{"formula": "GaN (gallium mononitride)", "case": "(Sc_Ga + Mn_Ga) complex, charge -1, spin 5/2, about Cs symmetry, nucleus: Ga with 4 N at 1.90 to 1.96 Å, 3.18 Å from the atom with the most spin, mean of 2 alike", "xc": "DD-PBE0 on HSE06 geometries", "remark": "the isotropic part lacks core polarization", "⁶⁹Ga isotropic hyperfine coupling [MHz]": 8.85, "⁶⁹Ga anisotropic hyperfine parameter b (A∥ = a + 2b) [MHz]": 0.56}
{"formula": "parallel bilayer of CdI2-type ZnCl2 on HfS2 in AbC BcA stacking", "case": "sites labeled bottom to top, uppercase for anions and lowercase for cations, strained to the same lattice parameter", "xc": "optB86b-vdW", "remark": "not checked against measurements", "energy difference ΔE from the AbC AbC configuration [meV per unit cell]": 9.64, "interlayer distance between facing atomic planes [angstrom]": 3.103, "potential step ΔV (upper minus lower vacuum) [mV]": 48.2, "in-plane rigid-layer mode frequency [1/cm]": 13.7, "wavenumber of the rigid-layer breathing mode [1/cm]": 34.1}
{"formula": "bare α-Al2O3(0001)", "case": "C atom (bonded to 3 H and C; one of 4 alike) of intact adsorbed Zr(NEtMe)4, coverage 0.73 per nm²", "xc": "PBEsol ΔSCF on r2SCAN+rVV10 geometries", "remark": "not checked against measurements", "C 1s BE shift relative to C bonded to 3 H and C in isolated gas-phase TEMAZ [eV]": -0.19}
{"formula": "clean (001) surface of monoclinic HfO2", "case": "ordered monolayer of the alcohol C10H5F17O (R-OH → RO* + H*, R = 1H,1H,2H,2H-perfluorodecyl, H* on a surface anion)", "xc": "r2SCAN+rVV10 on rev-vdW-DF2 geometries", "remark": "not checked against measurements; the surface may rebuild to a lower form; a small difference, which magnifies errors; at one density or more, the reference surface relaxed to a lower form", "ΔE_rxn per additional molecule for a coverage change from 1.90 to 2.53 nm⁻² (exothermic if negative) [eV]": -3.3}
{"formula": "anatase TiO2", "sg": "I41/amd", "case": "Cr on Ti's site, net spin 2 μB at charge 0 and 3 μB at charge -1", "xc": "r2SCAN + one-dimensional multiphonon theory with HSE06 coupling", "remark": "the carrier changes its orbital on the way; the host also self-traps holes; from an extrapolated curve; other routes probably dominate; such values missed their lab check badly, and real capture can be far faster", "hole capture cross-section σ_p at 300 K via direct multiphonon emission, defect charge q = -1 before capture [cm²]": 3.2e-17}
{"formula": "luzonite AlGa3As4", "case": "Sn_As, chemically ordered alloy", "xc": "HSE06", "nearest-neighbour Sn–Ga distance, charge state +1 [angstrom]": 2.59, "Δr(Sn) from the lattice site, q = +1 [angstrom]": 0.06, "nearest-neighbour Sn–Ga distance, charge state 0 [angstrom]": 2.56, "Δr(Sn) from the lattice site, q = 0 [angstrom]": 0.09}
{"formula": "reaction Sc(Me-amd)Cp2* → Sc(Me-amd)(Cp)* + (Cp)* on Al/Sc-terminated Al3Sc(111) precovered with 2.0 (Cp) per nm²", "case": "2.03 nm² cell, Me-amd: N,N'-dimethylacetamidinate", "xc": "rev-vdW-DF2", "remark": "this method missed its lab check on clean surfaces' barriers; the path may rise further; only an estimate, as no saddle converged", "intrinsic activation energy of the surface step, from the adsorbed reactant [eV]": 0.67}
{"formula": "β-Ga2O3", "sg": "C2/m", "case": "Zr on Ga's site next to interstitial O, charge 0, spin 1/2, on the Ga site with 6 O at a mean 2.00 Å, about C1 symmetry, nucleus: O with 3 Ga at 1.81 to 1.97 Å, 4.41 Å from the atom with the most spin", "xc": "HSE06", "remark": "this charge is never the stable one", "PAW-sphere p spin population of the atom [electrons]": 0.020}
{"formula": "diamond(111), with one H on each top C atom, after replacing 13.7 H per nm² by Cl", "case": "removal of one surface atom as CCl(g), in-plane supercell area: 0.88 nm2", "xc": "HSE06//r2SCAN+rVV10", "remark": "not checked against measurements; an upper bound; this coverage is unstable against its neighbours, or a lower structure was missed", "lowest-energy removal cost among the sites examined, any ligands taken off the surface [eV]": 5.89}
{"formula": "amorphous-phase GeO2", "case": "one H2O molecule", "xc": "transition-state theory on PBE0-D3(BJ) on r2SCAN+rVV10 geometries", "remark": "not checked against measurements; a learned potential made the glass; uncertain by an order of magnitude or more; a real film may be far more permeable; in some cells what the saddle joins is unconfirmed, or one of the path's saddles is unconfirmed, so the barrier may be too low, or a lower path may be missing, or the gas only turns or shifts at the saddle", "log10 P (P in mol m⁻¹ s⁻¹ Pa⁻¹, dilute gas, 200 °C, median of 5 cells)": -16.0, "log10 P (P in mol m⁻¹ s⁻¹ Pa⁻¹, dilute gas, 400 °C, median of 5 cells)": -15.7}
{"formula": "non-crystalline In–Ga–Zn oxide with [In]:[Ga]:[Zn] = 1:4:1", "case": "O atom (bonded to 1 In and 2 Ga at 1.83 to 2.20 Å), pristine, quenched model 6", "xc": "HSE06 on r2SCAN geometries", "remark": "such values missed their lab check; a learned potential made the glass", "¹⁷O quadrupole coupling constant (C_Q) [MHz]": 5.48}
{"formula": "Si0.5Ge0.5(100), with OH on each dimer's Si and H on its Ge, on alternate sides of the row", "case": "C atom (in C5H13AlO; bonded to 3 H and Al; one of 2 alike) of reacted AlMe2(OiPr) (turned into C5H14AlO2 (with OH from the slab, on Si)), coverage 0.82 per nm²", "xc": "PBEsol ΔSCF on r2SCAN+rVV10 geometries", "remark": "not checked against measurements; one random arrangement of the alloy; other products may be lower", "C 1s core-level shift with respect to C bound to 3 H and Al in gaseous dimethylaluminum isopropoxide [eV]": -1.77}
{"formula": "non-crystalline In–Ga–Zn oxide with [In]:[Ga]:[Zn] = 3:1:2", "case": "O atom (bonded to 1 In, 1 Ga and 2 Zn; 2.90 Å from the defect) at an O vacancy holding one H (charge -1; as H on metal; the missing O was bonded to 3 In; nearest metals In at 1.9 Å, In at 2.2 Å, In at 2.2 Å, Zn at 3.5 Å and Zn at 3.5 Å)", "xc": "LAK on r2SCAN geometries", "remark": "such values missed their lab check; a learned potential made the glass; it may ionize in a larger cell; metals trap two of the electrons, and in HSE06 such forms are almost never as stable as charge +1; includes a lasting rearrangement of the glass; the sign means little, as η is near 1", "¹⁷O quadrupole coupling constant (C_Q) [MHz]": 2.88}
{"formula": "(100)-oriented aluminum with 3.1 × 10¹⁴ fluorine atoms/cm² added to its bare surface", "case": "recoil ejection of AlF from the surface, AlF kicked as a unit along the outward surface normal, shared ligands included, 7 Al-Al and 1 F-Al surface bonds, Al 3.82 Å below the topmost atom, 1.27 nm² supercell, T = 0 K, one 5.907 eV recoil trajectory, fragment taken as the kicked atoms with whatever ligands clung to them, less any lost", "xc": "r2SCAN molecular dynamics", "vertical rise of the escaping fragment at 10.33 fs [angstrom]": 0.50, "vertical rise of the escaping fragment at 21.96 fs [angstrom]": 1.01, "vertical rise of the escaping fragment at 37.23 fs [angstrom]": 1.57, "vertical rise of the escaping fragment at 53.97 fs [angstrom]": 2.06, "vertical rise of the escaping fragment at 76.66 fs [angstrom]": 2.54, "vertical rise of the escaping fragment at 115.89 fs [angstrom]": 3.03}
{"formula": "AlN (aluminium nitride)", "case": "(Mg_Al + Hf_Al) complex, global-minimum configuration found for each charge state", "xc": "HSEsol", "remark": "not checked against measurements", "relaxation volume (charge state +1, electron reservoir at the VBM) [Å^3]": 12.6, "Ω_rel for q = +1 with E_F at the conduction-band minimum [Å^3]": 19.4, "biaxial strain coefficient of the formation energy ((001) plane, tensile strain positive) in charge state +1, Fermi energy at the valence-band maximum [meV/%]": -269, "strain derivative of the defect formation energy for uniaxial stress along [100] (tensile strain positive), charge state +1, E_F at the VBM, minimum over defect orientations [meV/%]": -96, "maximum strain derivative of the defect formation energy over orientations, uniaxial tension along [100], charge state +1, Fermi level at the VBM [meV/%]": -94}
{"formula": "ZnF2(110) surface with one added formula unit of ZnF2", "case": "reaction Zn* + 2 F* + 2 H(Me2amd)(g) → Zn(Me2amd)2(g) + 2 HF(g) (Me2amd = N,N'-dimethylacetamidinate) at the added Zn atom (originally bonded to 5 F), in-plane supercell area: 1.65 nm2", "xc": "r2SCAN+rVV10", "remark": "this method missed its lab check on which materials etch", "overall reaction energy per atom removed [eV]": 2.49}
{"formula": "AlSb (space group F-43m) doped with Sn to 1.1×10²¹ cm⁻³ (6.25% substitution of Al)", "case": "periodic doping, neutral charge state, lattice vectors held at pristine r2SCAN+rVV10 values, SOC off", "xc": "LAK on r2SCAN geometries", "remark": "not checked against measurements; its carriers are neither clearly free nor bound", "valence-band shift ΔE_v relative to the undoped crystal, aligned at the host cores [eV]": -0.037, "retained spectral weight at the valence band maximum (VBM) [%]": 98, "Sn contribution to the valence band maximum [%]": 2.0, "VB edge exchange splitting (minority spin minus majority spin) [eV]": 0.016}
{"formula": "Si-H bond of Si(OH)3-H broken by aqueous HF2⁻ in the presence of NH4⁺", "case": "3 extra explicit H2O, [preassociated etchant] = 1 M, associative mechanism", "xc": "ωB97M-V/SMD//B3LYP-D4", "remark": "this method missed its lab check; the change with temperature is unreliable", "activation free energy at 80 °C (largest rise from the reactants or any earlier minimum) [kJ mol⁻¹]": 71.5, "log10(k_Eyring/s⁻¹) per bond at 80 °C with 1 mol/L pre-associated etchant": 2.3}
{"formula": "reaction Ru(EtCp)2* + O* → Ru(cyclo[C(CH2CH3)CCHCHCH])(EtCp)* + OH* on Ru(10-15) precovered with 5.9 O per nm²", "case": "periodic surface cell of 1.69 square nanometres", "xc": "r2SCAN+rVV10//rev-vdW-DF2", "remark": "the same calculation in rev-vdW-DF2 missed its lab check on clean surfaces' barriers; the search may have missed a lower arrangement of the layer; the clean surface's cell may differ in width", "difference in gas-referenced transition-state energy between the covered and clean surfaces (covered − clean) [eV]": 2.17}
{"formula": "self-trapped holes (a peroxide at charge +2) in amorphous In-Ga oxide (In:Ga = 1:5)", "case": "on atoms within a few Å of an O site at the top of the valence band, originally bonded to Ga at 1.77 Å, Ga at 1.78 Å, Fermi level at the conduction band minimum, against the perfect film", "xc": "DD-PBE0", "remark": "a learned potential made the glass; not checked against measurements, and a related check on crystals missed; a single hole may be bound too weakly; one site in one model", "formation energy at charge +1 [eV]": 2.81}
{"formula": "amorphous SiO2 with 4.1 OH/nm²", "case": "band of the rock of CH3 bonded to Si (mixed with the motion of the slab's own bonds; the 2nd highest in wavenumber of 3 such; 3 modes per cell) at the reacting site after the step O-H* + SiMe3(NC4H8) → O-SiMe2(NC4H8)* + CH4, slab model with a cell area of 1.5 nm²", "xc": "rev-vdW-DF2", "remark": "such values missed their lab check in r2SCAN+rVV10; one small patch, and a learned potential made the glass; the product may have lower forms", "intensity-weighted mean harmonic frequency [1/cm]": 727}
{"formula": "clean rhodium (111) surface", "case": "ordered monolayer of the carboxylic acid C12H22O2 (R-COOH → RCOO* + ½ H2, R = undec-10-enyl), coverage 4.6 molecules nm⁻², 2 per surface cell", "xc": "optB88-vdW on rev-vdW-DF2 geometries", "remark": "not checked against measurements", "ΔE_rxn per molecule (vs uncoated surface + gas, negative if favourable) [eV]": -2.14}
{"formula": "HfB2 (hafnium diboride)", "sg": "P6/mmm, No. 191", "case": "vacancy-assisted Y migration, substitutional on the Hf site, paired with V_Hf", "xc": "PBEsol on r2SCAN geometries", "remark": "not checked against measurements; activation energies built on it missed their lab check", "barrier to migration parallel to the (001) plane [eV]": 6.61, "upper bound on the 3D migration barrier [eV]": 9.56, "energy of the highest solute–vacancy exchange transition state above the lowest-energy solute–vacancy pair [eV]": 5.31}
{"formula": "GaAs (gallium monoarsenide)", "case": "Ag_Ga, global-minimum configuration found for each charge state", "xc": "HSE06", "relaxation volume (charge state -1, electron reservoir at the VBM) [Å^3]": 5.9, "Ω_rel for q = -1 with E_F at the conduction-band minimum [Å^3]": -12.9, "biaxial strain coefficient of the formation energy ((001) plane, tensile strain positive) in charge state -1, Fermi energy at the valence-band maximum [meV/%]": -30, "strain derivative of the defect formation energy for uniaxial stress along [110] (tensile strain positive), charge state -1, E_F at the VBM, minimum over defect orientations [meV/%]": -39, "maximum strain derivative of the defect formation energy over orientations, uniaxial tension along [110], charge state -1, Fermi level at the VBM [meV/%]": 9}